Crystal & Symmetry & System & Theory & Single-grain lattice thermal conductivity κ$_{l}$ (a axis, 100 nm grain) [W/mK] & Lattice contribution to the thermal conductivity along b within one grain of size 100 nm [W/mK] & Lattice thermal conductivity along the c axis within a single 100 nm grain [W/mK] \\
\hline
Hg$_{2}$GeO$_{4}$ & Fddd & temp. 600 K & r²SCAN+rVV10 & 1.2 & 0.71 & 2.3 \\